At the harmonic transition-state theory on RPBE//rev-vdW-DF2 level, the reaction Ir(cod)(Cp)* + O* → Ir(cyclo[CCHCHCHCH])(cod)* + OH* on Ir(211) (cod: 1,5-cyclooctadiene) shows a log10 of the forward rate coefficient in s⁻¹ per surface site at 200 °C, for unit coverages of the reactants of 3.5, a log10 of the forward rate coefficient in s⁻¹ per surface site at 300 °C, for unit coverages of the reactants of 5.1, a log10 of the forward rate coefficient in s⁻¹ per surface site at 400 °C, for unit coverages of the reactants of 6.3 and a log10 of the reverse rate constant in s⁻¹ at 300 °C, per site at unit coverages of -15.5.
According to harmonic transition-state theory on r2SCAN+rVV10//rev-vdW-DF2, the reaction Ru(tmm)(CO)2* → Ru(CO)2* + tmm* on Ru(0001) precovered with 9.8 O per nm² (1.02 nm² cell, tmm: trimethylenemethane) (remark: the same calculation in rev-vdW-DF2 missed its lab check on clean surfaces' barriers; the layer rearranges into a higher form than its reference, and a lower one may exist; the barrier may be too low, as DFT didn't follow the whole path; DFT didn't follow the whole path) has a log10(k_f/s⁻¹) at 200 °C of -21.8, a log10(k_f/s⁻¹) at 300 °C of -15.9, a log10(k_f/s⁻¹) at 400 °C of -11.7 and a log10 of the reverse rate constant in s⁻¹ at 300 °C, per site at unit coverages of -22.4.
According to harmonic transition-state theory on optB88-vdW//rev-vdW-DF2, Mo(C₆H₆)₂* → Mo(C₆H₆)* + C₆H₆* on Mo(110) (remark: the same calculation in rev-vdW-DF2 missed its lab check on barriers; the path may rise further; only an estimate, as no saddle converged) has a log10(k_f/s⁻¹) at 200 °C of 11.4, a log10(k_f/s⁻¹) at 300 °C of 11.5, a log10(k_f/s⁻¹) at 400 °C of 11.6, a log10 of the reverse rate constant in s⁻¹ at 300 °C, per site at unit coverages of -17.1 and a common logarithm of the reaction probability per molecule striking the surface from the gas at 300 °C of 0.0.
At the harmonic transition-state theory on r2SCAN+rVV10//rev-vdW-DF2 level, the dissociation step *CC(CF₃)O → *CF₃CO + *C on the (111) facet of Rh (remark: the same calculation in rev-vdW-DF2 missed its lab check on barriers; the slab's lower magnetic state isn't used) shows a log10(k_f/s⁻¹) at 200 °C of 6.2, a log10(k_f/s⁻¹) at 300 °C of 7.4, a log10(k_f/s⁻¹) at 400 °C of 8.2 and a log10 of the reverse rate constant in s⁻¹ at 300 °C, per site at unit coverages of 4.9.